First-principles data

Within DFT-PBEsol, Tl₂OsO₅ in P6₃/m is found to have a density of 8.46 g/cm3 and an E_hull (compound itself excluded from the hull) of -28 meV/atom.
AgTi₃Se₆ in P3̄1m was studied in HSEsol, where its density equals 5.59 g/cm3 and its E_hull (compound itself excluded from the hull) equals 27 meV/atom.
(NO₂)SbF₆ in Cmmm was studied in r2SCAN+rVV10, where its density equals 3.62 g/cm3, its E_hull (compound itself excluded from the hull) equals -78 meV/atom and its cohesive energy (E_coh) equals 3.62 eV atom⁻¹.
ZrGa2Al in P-3m1 was studied in DFT-r2SCAN, where its density equals 6.28 g/cm3, its E_hull (compound itself excluded from the hull) equals 73 meV/atom, its cohesive energy (E_coh) equals 4.22 eV atom⁻¹ and its Fermi-level density of states equals 0.41 per eV per atom.
Within DFT-r2SCAN, Sc₇Ga(AsO₄)₈ in Cmm2 (non-spin-polarized) is found to have a density of 4.54 g/cm3 and a cohesive energy (E_coh) of 5.36 eV atom⁻¹.
RbTlAt₄ in I4mm was studied in r2SCAN+rVV10, where its density equals 6.57 g/cm3 and its E_hull (compound itself excluded from the hull) equals 36 meV/atom.
VNi₁₂CuZn₂ in P4/mmm was studied in DFT-r2SCAN, where its density equals 9.06 g/cm3, its E_hull (compound itself excluded from the hull) equals 22 meV/atom, its cohesive energy (E_coh) equals 4.32 eV atom⁻¹ and its Fermi-level density of states equals 0.62 per eV per atom.
Within HSEsol, Th4CN3 in Pm-3m is found to have a density of 11.77 g/cm3 and an E_hull (compound itself excluded from the hull) of 8 meV/atom.
Hf₂GaSnB₂ in Imm2 was studied in DFT-r2SCAN, where its density equals 10.07 g/cm3, its E_hull (compound itself excluded from the hull) equals 71 meV/atom, its cohesive energy (E_coh) equals 5.87 eV atom⁻¹ and its Fermi-level density of states equals 0.22 per eV per atom.
Within r2SCAN+U, Ba₃Fe₂O₇ in I4/mmm is found to have a density of 6.31 g/cm3, an E_hull (compound itself excluded from the hull) of 19 meV/atom and a Fermi-level density of states of 0.18 per eV per atom.
Within r2SCAN+rVV10, Sc₁₅Hf₁₁N₂₇ in P3m1 is found to have a density of 8.23 g/cm3, an E_hull (compound itself excluded from the hull) of 43 meV/atom, a cohesive energy (E_coh) of 7.18 eV atom⁻¹ and a Fermi-level density of states of 0.16 per eV per atom.
NiSeS in Pmn2₁ was studied in r2SCAN+rVV10, where its density equals 5.57 g/cm3, its E_hull (compound itself excluded from the hull) equals 30 meV/atom and its cohesive energy (E_coh) equals 3.94 eV atom⁻¹.
Sr6Pb12(OH)4S15Br2 in C2/m was studied in vdW-DF3-opt2, where its density equals 5.94 g/cm3.
Within DFT-r2SCAN, WC-type NbN is found to have a density of 8.17 g/cm3, an E_hull (compound itself excluded from the hull) of 6 meV/atom, a cohesive energy (E_coh) of 6.94 eV atom⁻¹ and a Fermi-level density of states of 0.08 per eV per atom. Measurements on NbN (phase not stated) find a density of 8.4 g/cm³ (298 K) and a cohesive energy of 7.51 eV per atom.
Within r2SCAN+rVV10, wurtzite GeC in P63mc is found to have a density of 5.94 g/cm3, an E_hull (compound itself excluded from the hull) of 341 meV/atom and a cohesive energy (E_coh) of 5.54 eV atom⁻¹.
Within DFT-r2SCAN, YSc₂O₄ in Cmcm is found to have a density of 4.85 g/cm3, an E_hull (compound itself excluded from the hull) of 32 meV/atom and a Fermi-level density of states of 0.14 per eV per atom.
Ba₂P₂S₆ in P3̄m1 was studied in r2SCAN+rVV10, where its density equals 3.65 g/cm3, its E_hull (compound itself excluded from the hull) equals 41 meV/atom and its cohesive energy (E_coh) equals 4.36 eV atom⁻¹.
Within r2SCAN+rVV10, In4SbP3 in I-42m is found to have a density of 5.07 g/cm3, an E_hull (compound itself excluded from the hull) of 29 meV/atom and a cohesive energy (E_coh) of 3.28 eV atom⁻¹.
Within DFT-r2SCAN, PaAs in Fm-3m is found to have a density of 10.52 g/cm3, an E_hull (compound itself excluded from the hull) of -166 meV/atom, a cohesive energy (E_coh) of 5.83 eV atom⁻¹ and a Fermi-level density of states of 0.82 per eV per atom.
orpiment (As2S3) in P21/c was studied in r2SCAN+rVV10, where its density equals 3.46 g/cm3, its E_hull (compound itself excluded from the hull) equals -27 meV/atom and its cohesive energy (E_coh) equals 3.24 eV atom⁻¹. Experiment gives it a density of 3.48 g/cm³ (orpiment, calculated from X-ray cell). Experiment gives As2S3 (phase not stated) a cohesive energy of 3.32 eV per atom (heats of formation).
Within r2SCANh, AuGa₁₅As₁₅I in Cm is found to have a density of 5.55 g/cm3.
Mg₂ReB₄F in R3̄m was studied in DFT-r2SCAN, where its density equals 6.35 g/cm3, its cohesive energy (E_coh) equals 5.12 eV atom⁻¹ and its Fermi-level density of states equals 0.446 per eV per atom.
AlMo(PO₄)₃ in P2₁/c was studied in DFT-r2SCAN, where its density equals 3.22 g/cm3, its E_hull (compound itself excluded from the hull) equals 13 meV/atom and its cohesive energy (E_coh) equals 5.57 eV atom⁻¹.
Within DFT-r2SCAN, κ-carbide Co₃AlC is found to have a density of 6.97 g/cm3, a cohesive energy (E_coh) of 5.18 eV atom⁻¹ and a Fermi-level density of states of 0.353 per eV per atom.
Tl₂Th₂O₅ in C2/m was studied in DFT-r2SCAN, where its density equals 8.47 g/cm3, its E_hull (compound itself excluded from the hull) equals 250 meV/atom and its cohesive energy (E_coh) equals 6.13 eV atom⁻¹.
Within DFT-r2SCAN, CaZr2O4 in Cmcm is found to have a density of 5.38 g/cm3, an E_hull (compound itself excluded from the hull) of 162 meV/atom, a cohesive energy (E_coh) of 6.78 eV atom⁻¹ and a Fermi-level density of states of 0.31 per eV per atom.
ζ-V2O5 in C2/m was studied in DFT-r2SCAN, where its density equals 3.46 g/cm3, its E_hull (compound itself excluded from the hull) equals 35 meV/atom and its cohesive energy (E_coh) equals 5.81 eV atom⁻¹. Experiment gives V2O5 (Pmmn) a cohesive energy of 5.56 eV per atom. Experiment gives V2O5 (orthorhombic, Pmmn) a density of 3.35 g/cm³ (theoretical density).
CsTaSe₃ in P6₃mc was studied in r2SCAN+rVV10, where its density equals 6.07 g/cm3, its E_hull (compound itself excluded from the hull) equals 5 meV/atom and its cohesive energy (E_coh) equals 4.62 eV atom⁻¹.
Within r2SCAN+rVV10, CsTaTe₃ in P6₃/mmc is found to have a density of 6.50 g/cm3, a cohesive energy (E_coh) of 4.07 eV atom⁻¹ and a Fermi-level density of states of 0.36 per eV per atom.
Within DFT-r2SCAN, Sr2FeCrO8 in P-1 is found to have a density of 4.00 g/cm3, an E_hull (compound itself excluded from the hull) of 21 meV/atom and a cohesive energy (E_coh) of 5.08 eV atom⁻¹.
Mg₃HfTi₂N₆ in C2/m was studied in vdW-DF-cx, where its density equals 5.82 g/cm3 and its E_hull (compound itself excluded from the hull) equals 19 meV/atom.
Cs₄CuCl₅ in Pm was studied in DFT-r2SCAN, where its density equals 3.65 g/cm3 and its cohesive energy (E_coh) equals 3.19 eV atom⁻¹.